Within r2SCAN with spin–orbit coupling, FeCoIr₃ (space group R3m) is found to have an orbital moment per Co atom (M ∥ c) of 0.105 Bohr magnetons, a m_orb(Fe) for M ∥ a of 0.085 Bohr magnetons and a m_orb(Co) for M ∥ a of 0.064 Bohr magnetons. RhIrPt (space group P3m1) was studied in r²SCAN, where its rhodium electric field gradient (Vzz) equals 0.37 ×10²¹ V/m², its iridium electric field gradient (Vzz) equals 4.51 ×10²¹ V/m², its ηQ(Ir) equals 0.00, its absolute value of the nuclear quadrupole coupling constant of iridium equals 89.0 MHz and its highest zero-field quadrupole resonance frequency of the Ir nuclei equals 44.5 MHz. Rb₃AuBr₆ (space group Immm) was studied in r2SCAN+rVV10, where its gold electric field gradient (Vzz) equals 12.5 ×10²¹ V/m², its ηQ(Au) equals 0.02, its absolute value of the nuclear quadrupole coupling constant of gold equals 165 MHz and its highest zero-field quadrupole resonance frequency of the Au nuclei equals 82.3 MHz. Within DD-RSH-CAM, interstitial W (Wᵢ) in zinc-blende Ge₀.₅Si₀.₅ (space group F-43m) is found to have a ZPL position for electron capture by a center of charge +1 of 0.65 eV, a reorganization energy for electron capture by the q = +1 defect of 0.09 eV, an avg. phonon energy (e⁻ capture at q = +1) of 31 meV, a photoluminescence peak energy for radiative recombination of a conduction-band electron with the defect in charge state +1 of 0.56 eV and a FWHM at 300 K of the luminescence from electron capture by a centre of charge +1 of 0.17 eV. L12 NbIr₃ was studied in r²SCAN, where its iridium electric field gradient (Vzz) equals -1.66 ×10²¹ V/m², its ηQ(Ir) equals 0.00, its absolute value of the nuclear quadrupole coupling constant of iridium equals 32.8 MHz and its highest zero-field quadrupole resonance frequency of the Ir nuclei equals 16.4 MHz. Within r²SCAN, KIrF₅ (space group C2/c) is found to have a calculated band gap with SOC of 0.85 eV. Within r2SCAN with HSE06 band edges, a Gd substitutional on Ti (GdTi) in Al₄TiO₈ (space group C2/m) (Δμ at the growth limit of lowest defect ΔHf) (remark: further charges may be stable) is found to have a formation energy at the VBM for charge state 0 of 3.82 eV and a formation energy at the VBM for charge state -1 of 5.43 eV. Within r2SCAN with spin–orbit coupling, Mg2MnGaN4 (space group Pmn21) is found to have an orbital moment μL of Mn for b-axis magnetisation of -0.017 Bohr magnetons and a m_orb(Mn) for M ∥ a of -0.016 Bohr magnetons. ordered AlSb₀.₅As₀.₅ (space group I-42d) was studied in r2SCAN+rVV10 and r2SCAN, where its hole-polaron mass m_pol equals 0.50 m_e. Within GW (G₀W₀@r2SCAN), La₂Si₃O₉ (space group P6₃/m) is found to have a calculated Eg^dir of 7.41 eV, a calculated band gap with SOC of 7.15 eV and a calculated smallest direct gap including spin–orbit coupling (SOC) of 7.40 eV. Within r2SCAN with spin–orbit coupling, MnFe₂AlC (space group C2/m) is found to have an anisotropy constant K of 0.95 MJ/m³ and an E_MCA of 0.11 meV per magnetic atom. Within HSE06, CsHgFe₂Cl₈ (space group C2) is found to have a largest absolute integrated magnetization in any Fe atomic sphere of 4.05 Bohr magnetons and a largest absolute integrated magnetization in any Cl atomic sphere of 0.18 Bohr magnetons.